r2SCAN+U+rVV10 predicts that dichromium pentoxide in P-1 has a m_h* (DOS) of 8.2 m0, an effective density of states in the valence band at room temperature of 5.9e+20 cm⁻³ and a valence-band separation E_v1 − E_v2 within the VBM spin channel of 0.03 eV.
r2SCAN+rVV10 predicts that bismuth sulfoiodide in P21/m has a m_h* (DOS) of 2.6 m0, an effective density of states in the valence band at room temperature of 1.1e+20 cm⁻³ and an energy offset between the first and second valence bands of 0.12 eV.
r2SCAN+rVV10 gives Sn3GeSe4 in Pm a m_h* (DOS) of 0.74 m0, an effective density of states in the valence band at room temperature of 1.6e+19 cm⁻³ and an energy offset between the first and second valence bands of 0.26 eV.
r2SCAN+rVV10 gives strontium hydrogen selenite in P-1 a m_h* (DOS) of 3.2 m0, an effective density of states in the valence band at room temperature of 1.5e+20 cm⁻³ and an energy offset between the first and second valence bands of 0.13 eV.